Simulation summary

PET-OMAD-S (machine-learned potential) predicts that Pb3MgSnTe5 [R3m] has a min. optical phonon freq. at Γ (imag. as negative) of 32.15 cm-1. r2SCAN+D3(BJ) gives rhombohedral Zr3Te5Se [R3, rhombohedral] (using the Pt3Te5Se cell parameters) a min. optical phonon freq. at Γ (imag. as negative) of 35.38 cm-1. SevenNet-0 (machine-learned potential) gives monoclinic Ca2SnF8 [C2/m, monoclinic] a min. optical phonon freq. at Γ (imag. as negative) of 91.85 cm-1. r2SCAN gives monoclinic Ca2Mg3Pd2 [C2/m, monoclinic] (+2% (001) biaxial strain) a min. optical phonon freq. at Γ (imag. as negative) of 75.35 cm-1.